Calculated properties

compound, space group, case, method, calculated VBM–CBM gap [eV]
PtPd5Si3, Amm2, "(010) surface, 22.4 Å film", PBE, 0.0